Simulation summary

DFT (r2SCAN) gives ScTiPd in P-62m a volume of 18.7 Å³ per atom.
DFT (r2SCAN) gives Sr2PtHg in R3m, no. 160 a volume of 36.4 Å³ per atom.